DFT results

Compound, Symmetry, Functional, Result
Hf6C, "P-31m, #162", PBEsol, calculated bandgap energy 0.00 eV
As2SbTe3, P-3m1, r²SCAN+rVV10, enthalpy of formation 0.01 eV atom⁻¹